aqueous [La(HSO4)(H2O)7]²⁺, square antiprismatic, singlet, ligand bound by 1 sulfuryl O, protonated at sulfuryl O; ligand, in any protonation state: sulfate / ωB97M-V/SMD//B3LYP-D4 with no outer waters / Wiberg bond index between La and the ligand's sulphuryl O: 0.32 / smallest Wiberg bond order among the La–OH2 bonds: 0.20 / maximum lanthanum–water bond order (Wiberg): 0.28